[r2SCAN+rVV10] Cs₂ZrO₃ (cesium zirconate) (space group Cmcm, orthorhombic): rigidity modulus = 22 GPa, elastic modulus = 57 GPa
[PBEsol] Al1 La4 S3 (space group Pm-3m, cubic): rigidity modulus = 41 GPa, elastic modulus = 104 GPa
[r2SCAN] O1 Sc8 (space group P-3m1, trigonal): rigidity modulus = 39 GPa, elastic modulus = 99 GPa
[r2SCAN+rVV10] Be2 Co1 Ni1 (space group P4/mmm, tetragonal): rigidity modulus = 141 GPa, elastic modulus = 347 GPa
[r2SCAN+U] Cu2 O11 Pa4 (space group C2/c, monoclinic): rigidity modulus = 43 GPa, elastic modulus = 116 GPa
[r2SCAN+U+rVV10] SrCu2O3 (space group Cmmm): rigidity modulus = 52 GPa, elastic modulus = 136 GPa
[r2SCAN] Ag3 F7 Ge1 (space group Cm, monoclinic): rigidity modulus = 8 GPa, elastic modulus = 23 GPa
[r2SCAN] Hf1 Nb2 Ti1 (space group F-43m, cubic): rigidity modulus = 27 GPa, elastic modulus = 75 GPa